{"compound": "MgRh2", "system": "(10-10) film, about 13 Å thick, with Al for the outermost Mg", "method": "vdW-DF-C09", "electronic density of states near the Fermi level (within about 0.2 eV) [states/eV per atom]": 0.775}